## HfPtO4 (C2/m)
vdW-DF-cx results
remark: doubtful: it includes the strain energy of another functional's geometry
total-energy difference E − E_I41md: 152.4 meV atom⁻¹